| formula | space group | functional | result |
|---|---|---|---|
| CoCuF$_8$ | C2/c | r2SCAN | ρ 3.87 g/cm3; atomisation energy per atom 3.06 eV/atom |
| TiInF$_4$ | C2/c | r2SCAN+U | ρ 4.33 g/cm3; energy above the convex hull of competing phases -2 meV per atom |
| LiMnPd2 | P-6m2 | r2SCAN | ρ 7.79 g/cm3; energy above the convex hull of competing phases 135 meV per atom; atomisation energy per atom 3.60 eV/atom; electronic density of states at the Fermi level N(E$_F$) 0.38 per eV per atom |
| CaBa$_3$GeN$_4$ | P2$_1$/c | r2SCAN | ρ 5.51 g/cm3; energy above the convex hull of competing phases 28 meV per atom; atomisation energy per atom 4.22 eV/atom |